Calculations on Ag2 Cu1 S4 Sn1(101) [I4̄2m] with r2SCAN+rVV10 yield a surface energy per unit area of 0.59 J m-2.

With r²SCAN, we obtain for As1 Li1 Mo1 O6 [Pna2₁] a magnetization M of 0.00 Bohr magnetons per atom.

Calculations on C1 N1 Ta2 [P4/mmm] with r²SCAN yield a fluorine adsorption energy calculated with the r²SCAN functional of -2.097 eV.

With r²SCAN, we obtain for SrRh2Si9 [C2/c] a magnetization M of 0.00 Bohr magnetons per atom.

Calculations on B6O [R-3m] with r²SCAN yield a formation enthalpy of -0.75 eV/atom.

Calculations on Nb1 Te6 V2 [C2/m] with r2SCAN+rVV10 yield an atomic volume of 26.1 Å3/atom.

Calculations on Ga1 N1 O1 Zn1 [Pca2₁] with the study of doping limits (r2SCAN, against HSE06's band edges) yield an E_CBM − E_pin for n-type doping of -0.44 eV, a p-type doping limit relative to the valence band maximum of 1.90 eV and a lower of the n-type and p-type doping limits of -0.44 eV.

With r²SCAN, we obtain for MgPd4Cu [Cmmm] a calculated bandgap of 0.00 eV.